ZrGe7 [Pmma]
functional: r2SCAN meta-GGA
density: 5.65 g/cm³
energy above competing phases: 131 meV/atom
cohesive energy: 4.21 eV/atom
states at Fermi level: 0.25 per eV per atom

Ti4La2Ba2H3O9 [P6_3/mmc]
functional: r2SCAN meta-GGA
largest atomic moment: 0.46 μB
magnetisation: 0.05 T
size of the spin polarisation at Fermi level: 76 %

YFeAsO6 [P1]
functional: r2SCAN+U+rVV10
density: 4.98 g/cm³
energy above competing phases: 69 meV/atom

ReBaO3 [Pm-3m]
functional: HSE06 hybrid DFT
calculated least direct gap: 2.83 eV
density: 9.41 g/cm³
energy above competing phases: 32 meV/atom

Gd2S3-type yttrium oxide [Pnma]
functional: r2SCAN meta-GGA
density: 5.86 g/cm³
energy above competing phases: 101 meV/atom
cohesive energy: 7.12 eV/atom
expt.: Y2O3 (Ia-3): cohesive energy = 7.257 eV per atom (heats of formation); Y2O3 (cubic, Ia-3): density = 5 g/cm³ (theoretical density, X-ray and pycnometer)

LiSi3N4 [Cmc2_1], temperature: 1600
functional: PET-MAD, by classical dynamics
mean linear thermal expansion from 300 K to 1600 K in dynamics under a universal potential: 8.4 10⁻⁶/K

(10-10)-oriented TiP-type HfAs surface
functional: r2SCAN meta-GGA
work function: 4.08 eV

ludwigite-type Ni2MnO5B
functional: r2SCAN+U
density: 5.17 g/cm³
energy above competing phases: -29 meV/atom

Ti4PtN3 [P6_3/mmc]
functional: r2SCAN meta-GGA
density: 8.05 g/cm³
cohesive energy: 6.50 eV/atom
states at Fermi level: 0.474 per eV per atom

IrNiMoSi2 [Pmc2_1]
functional: r2SCAN meta-GGA
largest atomic moment: 0.40 μB
magnetisation: 0.00 T
size of the spin polarisation at Fermi level: 0.00 %
lead of parallel spins over the best other order: -6 meV per magnetic atom

ZrCu2O3 [I4/mmm]
functional: r2SCAN meta-GGA
density: 5.49 g/cm³
energy above competing phases: 279 meV/atom
cohesive energy: 5.52 eV/atom
states at Fermi level: 0.08 per eV per atom

KTiC2N4 [P-3m1], element: C, hole: whole
functional: r2SCAN, with a whole hole
first inflection of the C K edge with a whole hole: 286.4 eV
first peak of the C K edge with a whole hole: 287.6 eV
cross-section at the first peak of the C K edge with a whole hole: 7.557 Mb
tallest peak of the C K edge with a whole hole: 287.6 eV